Within rev-vdW-DF2, a single Cu adatom on Si(100)-(2×1), with one NH2 and one H on each dimer, and every NH2 on the same side of the row (without surface reaction) (remark: the same calculation in r2SCAN+rVV10 missed its lab check; an atom lies within the surface) is found to have a binding energy against the free atom (positive if bound) of 1.82 eV.
a single Al adatom on α-cristobalite SiO2(101) with 4.9 single silanols per nm² (without surface reaction) was studied in r²SCAN+rVV10 (remark: this method missed its lab check), where its binding energy against the free atom (positive if bound) equals 0.72 eV.